anatase-phase TiO2 with 1 Y substituted for Ti and 1 Li inserted interstitially in a cell of 8 formula units, most stable configuration found, fully relaxed cell | r²SCAN+rVV10 (remark: this method missed its lab check; these methods wrongly put other TiO2 phases below rutile) | total-energy difference (this phase minus rutile) -30.0 meV per formula unit
monoclinic (P21/c) ZrO2 with Mg on 3.12% of the cation sites and compensating vacancies on 1.56% of the O sites, stress-free, one quasi-random Zr31MgO63 cell | r²SCAN+rVV10 | Q_Bader(Mg), mean 1.77 e | Q_Bader(Zr), mean 2.68 e | Q_Bader(O), mean -1.35 e
cubic Y2O3, Pd_Y defect, at the 8a Wyckoff position with 6 O nearest neighbours, average distance 2.28 Å | DD-RSH-CAM | nearest-neighbour Pd–O distance, charge state -2 2.43 Å | displacement of Pd from the lattice site in charge state -2 0.00 Å | nearest-neighbour Pd–O distance, charge state -3 2.10 Å | displacement of Pd from the lattice site in charge state -3 1.29 Å
clean Ru(0001) surface, surface Ru atom (bonded to 9 Ru, and to C of the adsorbate; level with the adsorbate-free surface's top heavy atom; one of 3 alike) beside reacted AlHMe2 (split into CH4Al (on Ru) and CH3 (on Ru)), areal coverage of 0.99 per square nanometer | r²SCAN+rVV10 (remark: other products may be lower) | d_min(Ru–Ru) 2.57 Å | largest bond length d(Ru–Ru) 2.74 Å | distance from surface Ru to the bonded C atom of the adsorbate 2.31 Å
anti-CdI2-type Ti2O, cell and coordinates from the r²SCAN meta-GGA | LAK + Boltzmann transport with a constant mean free path (remark: the same calculation in r2SCAN missed its lab check; a component's sign depends on the scattering that is assumed) | normal Hall coefficient at 295 K (low field along a, negative for n-type conduction) -3.86 ×10⁻¹⁰ m³/C | weak-field ordinary Hall constant at 295 K for a c-axis field (positive if hole-like) 0.266 ×10⁻¹⁰ m³/C | direction-averaged initial slope dρ_H/dB of the ordinary Hall resistivity at 295 K (negative if electron-like) -2.48 ×10⁻¹⁰ m³/C
gaseous TiHF2⁺, singlet, cation of: difluorohydridotitanium | ωB97X-D3(BJ) | distance between the titanium and hydrogen atoms 1.629 Å | center-to-ligand Ti-F separation 1.688 Å | F–Ti–F valence angle 113 deg | F–Ti–H angle 103 deg
octafluorocyclobutane adsorbed on W(110), with half a layer of O in threefold hollows (2×1), coverage 0.88 per nm², intact | vdW-DF2 (remark: not checked against measurements) | adsorbate binding energy E_b (more negative = stronger binding) -0.37 eV
surface reaction CHCHCHCCH_ads → CHCCH_ads + C2H2_ads on TaSi2(10-12), Si termination | rev-vdW-DF2 (remark: not checked against measurements; the surface itself rearranges) | reaction energy for separately adsorbed reactants and products -0.31 eV